DFT results

* clean TiN(100) surface, reaction [C3H4F3S]* + MoCl5 → Cl* + [C3H4F3S]MoCl4 at a full inhibitor layer of CF3C2H4SH (bound by CF3C2H4SH → C3H4SF3* + ½ H2; 5.6 per nm²), less one molecule per cell,, 1.78 nm² cell, gas at 10 Pa: transition-state theory on optB88-vdW//r²SCAN+rVV10 (remark: not checked against measurements; from a constrained structure, not a true saddle; its electronic state is in doubt; the top may be a constrained point on the way into the layer; with estimated vibrations) lg(k/s⁻¹) for the reaction starting from the adsorbed state, 400 °C 0.7
* hexagonal La₂O₃(0001) surface with a hydroxyl density of 10.0 OH/nm², reaction [C6H6N]* + MoCl5 → Cl* + [C6H6N]MoCl4 at a full inhibitor layer of aniline (bound by aniline + OH* → C6H6N* + H2O; 3.3 per nm²), 1.20 nm² cell: HSE06-D3(BJ)//r²SCAN+rVV10 (remark: not checked against measurements; from a constrained structure, not a true saddle; the constraint may raise the top; the slab has a lower form; the surface has many forms, and lower ones may exist) apparent activation energy relative to the separated reactants -0.77 eV
* w-CoO(0001) with a bridging OH density of 5.7 × 10¹⁴ cm⁻² (Co native oxide model), reaction Ru(tmm)(CO)3 → C7H5O3Ru* + H* (by C-H scission; Ru(tmm)(CO)3 = tricarbonyl(trimethylenemethane)ruthenium) at a full inhibitor layer of butanethiol (bound by BuSH + OH* → C4H9S* + H2O; 5.7 per nm²), 1.40 nm² cell: rev-vdW-DF2//r²SCAN+rVV10 (remark: not checked against measurements; a structure isn't fully relaxed; from a constrained structure, not a true saddle; this method nearly closes the oxide's gap) apparent activation energy relative to the separated reactants 6.24 eV, activation barrier from the adsorbed state 6.56 eV, ETS(inhibited) − ETS(uninhibited), each at its best site 5.91 eV
* pristine W(110), reaction MoCp2H2 → MoH(C5H5)2* + H* (MoCp2H2 = bis(cyclopentadienyl)dihydridomolybdenum) at a full inhibitor layer of butanethiol (bound by BuSH → C4H9S* + ½ H2; 6.1 per nm²), less one molecule per cell,, 1.48 nm² cell: optB88-vdW//r²SCAN+rVV10 (remark: not checked against measurements; other bonds change too; the inhibitors move aside, over an unknown barrier; the reference layer relaxed to a lower form) ΔE_rxn (separated reactants → adsorbed products) 0.34 eV
* amorphous SiO2 with 4.1 OH per nm², SiH2I2 adsorbed on a full inhibitor layer of (dimethylamino)trimethylsilane (bound by SiMe3(NMe2) + H* → SiC3H9* + C2H7N; 2.8 per nm²), 1.45 nm² cell, gas at 10 Pa: transition-state theory on rev-vdW-DF2//r²SCAN+rVV10 (remark: not checked against measurements; one patch of a glass that a learned potential made; the slab has a lower form; with estimated vibrations) log10(θ) at adsorption-desorption equilibrium for the intact molecule, 400 °C, reactions ignored -11.0
* bare Ru(0001), reaction [C3H4F3S]* + Ru(tmm)(CO)3 → [C3H4F3S]Ru(tmm)(CO)2* + CO (Ru(tmm)(CO)3 = tricarbonyl(trimethylenemethane)ruthenium) at a full inhibitor layer of CF3C2H4SH (bound by CF3C2H4SH → C3H4SF3* + ½ H2; 5.7 per nm²), 1.57 nm² cell: optB88-vdW//r²SCAN+rVV10 (remark: not checked against measurements; from a constrained structure, not a true saddle; its electronic state is in doubt) apparent activation energy relative to the separated reactants 9.30 eV, activation barrier from the adsorbed state 9.69 eV
* Cu2O(100) with 5.6 bridging OH per nm² (a model of copper's native oxide), carrying the product of Ru(C6H6)(chd) → C12H13Ru* + H* (by C-H scission, and then H2O leaves to the gas, taking the surface's OH with it), H2 adsorbed, 1.43 nm² cell, gas at 10 Pa: transition-state theory on rev-vdW-DF2//r²SCAN+rVV10 (remark: not checked against measurements; the precursor's own reaction is doubtful) log10(θ) at adsorption-desorption equilibrium for the intact molecule, 250 °C, reactions ignored -8.0
* a-HfO₂ (6.7 OH/nm²), reaction HfCl4 → HfCl3* + Cl* at a full inhibitor layer of 1,2,4-triazole (bound by triazole + OH* → C2H2N3* + H2O; 4.2 per nm²), 1.19 nm² cell: r²SCAN+rVV10 (remark: not checked against measurements; one patch of a glass that a learned potential made) apparent activation energy relative to the separated reactants 0.72 eV, activation barrier from the adsorbed state 2.12 eV, ETS(inhibited) − ETS(uninhibited), each at its best site 3.00 eV, ΔE_rxn (separated reactants → adsorbed products) -0.23 eV
* GaN(0001) with 3/4 ML OH and 1/4 ML H₂O on the top-layer Ga atoms, reaction O-H* + HfCl4 → O-HfCl3* + HCl, 1.05 nm² cell: optB88-vdW//r²SCAN+rVV10 (remark: not checked against measurements; other bonds change too; the polar slab has an unscreened field; the slab has a lower form) ΔE_rxn (separated reactants → adsorbed products) -1.93 eV, overall reaction energy, separated reactants to separated products -1.57 eV, product desorption energy 0.36 eV
* 2×1 reconstruction of Si(100) with one NH₂ and one H coadsorbed on each dimer and NH₂ at the same end of every dimer in a row, reaction Ru(tmm)(CO)3 → Ru(tmm)(CO)2* + CO (Ru(tmm)(CO)3 = tricarbonyl(trimethylenemethane)ruthenium), 1.18 nm² cell, gas at 10 Pa: transition-state theory on HSE06-D3(BJ)//r²SCAN+rVV10 (remark: r2SCAN+rVV10 missed its lab check on sticking probabilities) Arrhenius activation energy of the surface reaction starting from the adsorbed state at 250 °C 1.76 eV, lg(k/s⁻¹) for the reaction starting from the adsorbed state, 250 °C -3.9, log10 of the backward rate constant (s⁻¹) at 250 °C 3.4, log10 of the reactive uptake coefficient at 250 °C -16.3
* pristine Mo(110), reaction CoCp(CO)2 → C7H4CoO2* + H* (by C-H scission; CoCp(CO)2 = dicarbonyl(cyclopentadienyl)cobalt), 1.12 nm² cell: optB88-vdW//r²SCAN+rVV10 (remark: r2SCAN+rVV10 missed its lab check on barriers; a structure isn't fully relaxed; the adsorbed molecule has a nearly broken bond) activation barrier from the adsorbed state 0.78 eV
* pristine Cu(111), reaction Ru(tmm)(CO)3 → Ru(CO)3* + tmm* (Ru(tmm)(CO)3 = tricarbonyl(trimethylenemethane)ruthenium) at a full inhibitor layer of p-toluidine (bound by toluidine → C7H8N* + ½ H2; 4.0 per nm²), 1.48 nm² cell, gas at 10 Pa: transition-state theory on rev-vdW-DF2//r²SCAN+rVV10 (remark: not checked against measurements; a surface atom is drawn up, over an unknown barrier; from a constrained structure, not a true saddle; its electronic state is in doubt; with estimated vibrations) lg(k/s⁻¹) for the reaction starting from the adsorbed state, 250 °C -22.8
* pristine Pt(111), reaction Ru(cymene)(chd) → C16H21Ru* + H* (by C-H scission; Ru(cymene)(chd) = (1,3-cyclohexadiene)(p-cymene)ruthenium), 1.07 nm² cell: r²SCAN+rVV10 (remark: not checked against measurements; its electronic state is in doubt) ΔE_rxn (separated reactants → adsorbed products) -2.98 eV
* a-Al₂O₃ (7.2 OH/nm²), reaction GaCl3 → GaCl2* + Cl* at a full inhibitor layer of aniline (bound by aniline + OH* → C6H6N* + H2O; 4.5 per nm²), 1.11 nm² cell: r²SCAN+rVV10 (remark: not checked against measurements; in the adsorbed product the ligand only bridges to the surface; one patch of a glass that a learned potential made; the slab has a lower form) ΔE_rxn (separated reactants → adsorbed products) -0.05 eV
* bare TaN(100) (cubic, distorted), reaction C4H12NSi* + NH3 → C4H14N2Si + H* at a full inhibitor layer of bis(dimethylamino)dimethylsilane (bound by SiMe2(NMe2)2 → SiC4H12N* + C2H6N*; 1.3 per nm²), 1.54 nm² cell, gas at 10 Pa: transition-state theory on r²SCAN+rVV10 (remark: this method missed its lab check on layers' densities and losses; from a constrained structure, not a true saddle; its electronic state is in doubt; the ideal slab's distortion is peculiar to this cell; with estimated vibrations) log10 of the reactive uptake coefficient at 250 °C -18.8
* a-Si₃N₄ with 4.3 NH₂/nm² and 4.3 NH/nm², tetrakis(dimethylamido)hafnium adsorbed on a full inhibitor layer of benzoic acid (bound by PhCOOH + NH2* → C7H5O2* + NH3; 4.3 per nm²), 1.16 nm² cell: transition-state theory on rev-vdW-DF2//r²SCAN+rVV10 (remark: not checked against measurements; one patch of a glass that a learned potential made; the slab has a lower form; with estimated vibrations) log10(k_des/s⁻¹) for molecular desorption at 150 °C 12.5
* amorphous TiO₂ with 4.1 OH per nm² after RuCpEt(CO)2 chemisorption by O-H* + RuCpEt(CO)2 → O-Ru(C₅H₅)(CO)₂* + C₂H₆, reaction Ru(C5H5)(CO)2* + H2 → RuH(C5H5)(CO)2* + H* (with that H on an atom that held the fragment), 1.46 nm² cell, gas at 10 Pa: transition-state theory on optB88-vdW//r²SCAN+rVV10 (remark: not checked against measurements; a by-product's leaving isn't counted; a product has no bond to the surface, and might desorb; one patch of a glass that a learned potential made; other bonds change too; the product can fall back, so it assumes a further step that takes 1 s) log10 of the net turnover frequency in s⁻¹ at 150 °C, neglecting competing reactions -11.2, log10 of the net turnover frequency in s⁻¹ at 250 °C, neglecting competing reactions -8.4, log10 of the net turnover frequency in s⁻¹ at 350 °C, neglecting competing reactions -7.6, log10 of the net turnover frequency in s⁻¹ at 450 °C, neglecting competing reactions -7.9
* Co(0001), with a full layer of H in fcc hollows, MoF6 adsorbed, 0.84 nm² cell, gas at 10 Pa: transition-state theory on optB88-vdW//r²SCAN+rVV10 (remark: not checked against measurements; another reaction may be faster; crowded by its periodic images; the adsorbed molecule is an ion) log10(θ) at adsorption-desorption equilibrium for the intact molecule, 250 °C, reactions ignored -4.9
* bare Mo(110) versus amorphous HfO2 with 6.7 OH per nm², initial uptake of MoOCl4 with no inhibitor, precursor at 10 Pa: transition-state theory on rev-vdW-DF2//r²SCAN+rVV10 (no better than guessing on published processes) (remark: this method missed its lab check on sticking probabilities; first steps on ideal surfaces, not a film's selectivity; one patch of a glass that a learned potential made; the limits are for a further step that takes 1 s or no time; this approach missed its lab check on selectivity; uptake on HfO2 may be too low; uptake on Mo(110) may be too high) minimum log10 ratio of the uptake rate on Mo(110) to that on HfO₂ at 550 °C 3.5, upper bound of log_10(r_Mo(110)/r_HfO₂), r = uptake rate, at 550 °C 5.3
* amorphous WO₃ slab with a surface OH density of 4.1 per nm², modeling the native oxide on tungsten, reaction C4H10O3P* + H* → C4H10 + HO3P* at a full inhibitor layer of butylphosphonic acid (bound by BuPO3H2 + OH* → PC4H10O3* + H2O; 1.4 per nm²), 1.46 nm² cell: transition-state theory on rev-vdW-DF2//r²SCAN+rVV10 (remark: r2SCAN+rVV10 missed its lab check on layers' densities and losses; a lower path may exist; one patch of a glass that a learned potential made; other bonds change too; with estimated vibrations) log10 of the net turnover frequency in s⁻¹ at 150 °C, neglecting competing reactions -18.4, log10 of the net turnover frequency in s⁻¹ at 250 °C, neglecting competing reactions -12.4, log10 of the net turnover frequency in s⁻¹ at 350 °C, neglecting competing reactions -8.4, log10 of the net turnover frequency in s⁻¹ at 450 °C, neglecting competing reactions -5.4
* 2×1 reconstruction of Ge(100) saturated with one H per dimer atom, compared against amorphous SiO₂ carrying 4.1 OH per nm², initial uptake of SnCl4 with no inhibitor, precursor at 10 Pa: transition-state theory on rev-vdW-DF2//r²SCAN+rVV10 (no better than guessing on published processes) (remark: this method missed its lab check on sticking probabilities; first steps on ideal surfaces, not a film's selectivity; one patch of a glass that a learned potential made; the slab has a lower form; this approach missed its lab check on selectivity; uptake on H-terminated Ge is rough; uptake on SiO2 may be too low) log₁₀[r_uptake(H-terminated Ge)/r_uptake(SiO₂)] at 550 °C -1.8